Calculations on the ligand transfer F* + BCl3 → Cl* + BFCl2, which hands Cl to the added Zn atom (originally bonded to 5 F) on ZnF₂(110) with a single extra ZnF₂ formula unit (simulation cell with a 1.65 nm² cross-section parallel to the surface) with r²SCAN+rVV10 (remark: the product has a lower form) yield a length of the new Cl-Zn bond in the product of 2.09 Å.